DFT results

Task: estimate the r²SCAN result for Pd6Ag3Sn (P2/m) (temperature: 300).
Answer: r2SCAN BTE 4ph share of heat-carrying phonon scattering at T = 300 K 10.7 % and mean free path above which phonons carry half of the heat at 300 K (Boltzmann transport, r²SCAN) 5.2 nm